Within DFT (PBEsol), Hf2SnSb3 (space group P-4m2) is found to have an elastic constant C33 of 202.8 GPa, an elastic constant C44 of 39.39 GPa, a Drude plasma energy (mean over directions) of 3.614 eV, a Drude plasma energy (in the basal plane) of 4.103 eV, a Drude plasma energy (along c) of 2.348 eV and a resistivity times mean free path, ρλ (mean over directions) of 24.35 10⁻¹⁶ Ω m².